Calculated properties

formula, symmetry, case, theory, result
Ti₂N₂S, P6₃/mmc, "P_S, 1 of 6 replaced", LDA, average DOS within approximately ±0.4 eV of the Fermi level 0.162 states/eV per atom
Sc4InGaN2, P-6m2, -, r2SCAN+SOC, average DOS within approximately ±0.4 eV of the Fermi level 0.473 states/eV per atom
HfNbTi₂O₈, C222, "neutral Va_O (next to 1 Hf, 1 Nb and 1 Ti), 36-atom supercell", r²SCAN, average DOS within approximately ±0.4 eV of the Fermi level 0.373 states/eV per atom; spin polarisation of the electronic states near the Fermi level 56.27 %; net spin magnetisation per cell 2.775 μ_B; largest atomic spin magnetic moment 0.348 μ_B
Nb₃B₂, P4/mbm, "Cu_Nb (12-fold site), 1 of 18 replaced", HSE03, average DOS within approximately ±0.4 eV of the Fermi level 0.277 states/eV per atom